Simulation summary

We ran DFT-LDA on CuHfPdPt (Pmmm) and found that its calculated band gap is 0.0 eV.
We ran DFT (PBEsol) on RhAl7 (P4/mmm) and found that its calculated band gap is 0.0 eV.